DFT results

* Ag2SeO4 (Fddd, no. 70), lithium dopant on a silver site, 1 of 8 replaced: hybrid DFT (HSE06) (remark: doubtful: it includes the strain energy of another functional's geometry) substitution energy -3.2 eV
* double perovskite La2ZnTiO6, sulfur dopant on an oxygen site (site 3 of 3), 1 of 24 replaced: MS0 (remark: doubtful: it includes the strain energy of another functional's geometry) substitution energy 3.9 eV
* V3S4 (P63/m), Ti substituting for V, 1 in 12: DFT (r2SCAN) substitution energy -1.1 eV
* Fe4Pt4Ni5 (P-1, no. 2), cobalt dopant on a nickel site (next to 4 Fe and 8 Ni), 1 of 10 replaced: vdW-DF2 (remark: doubtful: it includes the strain energy of another functional's geometry) substitution energy 0.0 eV
* Ba2Sr2Sb2O (I4/mmm, no. 139), bismuth dopant on an antimony site, 1 of 10 replaced: hybrid DFT (HSE06) substitution energy 0.3 eV
* A15 V3Sb, bismuth dopant on an antimony site, 1 of 8 replaced: optB88-vdW (remark: doubtful: it includes the strain energy of another functional's geometry) substitution energy 1.4 eV
* pyrite-type PdN2 (Pa-3), Sc substituting for Pd, 1 in 8: LAK (remark: doubtful: it includes the strain energy of another functional's geometry) substitution energy -2.9 eV
* GeS2 (I-42d, no. 122), titanium dopant on a germanium site, 1 of 10 replaced: MACE-MPA-0 (machine-learned potential) substitution energy -2.1 eV
* ScCuZrSe4 (Imma), Cd substituting for Sc, 1 in 4: DFT (r2SCAN) substitution energy 4.1 eV
* In4BiTe2 (I4_1/amd, no. 141), chlorine dopant on a tellurium site, 1 of 8 replaced: OFR2 substitution energy -0.7 eV
* AgCoF4 (P2/m, no. 10), rhodium dopant on a cobalt site, 1 of 4 replaced: vdW-DF-cx (remark: doubtful: it includes the strain energy of another functional's geometry) substitution energy 0.7 eV
* TiPd2 (I4/mmm), Sb substituting for Pd, 1 in 18: DFT-PBEsol substitution energy -0.5 eV